crystal & symmetry & system & functional & remark & result & experiment \\
\hline
AgMg2InTe4 & I-42m & - & r²SCAN+rVV10 & - & formation energy of the most stable exchange antisite pair 0.23 eV & - \\
orthorhombic Y$_{4}$PtS$_{2}$ & No. 63 & - & r²SCAN+rVV10 & - & cell volume per atom 23.6 Å^3/atom & - \\
DyOsB2 & Pnma & - & r²SCAN & - & modulus of rigidity 137 GPa; Young modulus 341 GPa & - \\
tetragonal cadmium diarsenide & No. 96 & - & HSE06 & - & theoretical electronic band gap 1.48 eV & CdAs2 (I4122): band gap 1.0 eV (298 K) \\
cubic Mg$_{3}$ZnTe$_{4}$ & No. 215 & Li interstitial & r²SCAN+rVV10 & with one Zn atom pushed out of its site & voltage on addition of one Li atom -0.40 V; ΔV on adding one Li atom 13.5 Å3 & - \\
tetragonal Sr$_{3}$MnTi$_{2}$O$_{9}$ & No. 123 & - & r²SCAN & - & maximum atomic magnetic moment μ$_{max}$ 2.41 μ_B; magnetisation μ$_{0M}$ 0.00 T; FM stabilisation energy against the most favourable competing order -62 meV per magnetic atom & - \\
monoclinic Ti$_{3}$O(PO$_{4}$)$_{3}$ & No. 11 & - & r²SCAN & - & cell volume per atom 13.0 Å^3/atom & - \\
tetragonal CaMnC & No. 129 & - & r²SCAN+rVV10 & - & density 3.66 g/cm³; energy above the convex hull of competing phases 44 meV per atom; cohesive energy E$_{c}$ 4.58 eV atom⁻¹; density of states at the Fermi level 0.25 per eV per atom & - \\